Computed values

Formula & Symmetry & System & Functional & Remark & Result \\
\hline
Mo$_2$O$_8$V & No. 12 & in the TaMo$_2$O$_8$ lattice & v2-sregTM & - & near-Fermi-level density of states (DOS, window half-width ≈ 0.4 eV) 0.208 states/eV per atom; spin polarisation in the vicinity of the Fermi level 88.90 %; largest atomic spin magnetic moment 0.849 μ_B \\
C$_{10}$H$_{12}$N$_2$Se$_4$ & No. 2 & - & HSE06+D3(BJ) & doubtful: it includes the strain energy of another functional's geometry & enthalpy of formation 0.0 eV/atom \\